Computed values

Crystal	Space group	Functional	Remark	Energy of mixing from Al2Ni and Al2Co in the P-3m1 structure [meV/atom]
Al6CoNi2	#162	DFT (LDA)	doubtful: it includes the strain energy of another functional's geometry	6.970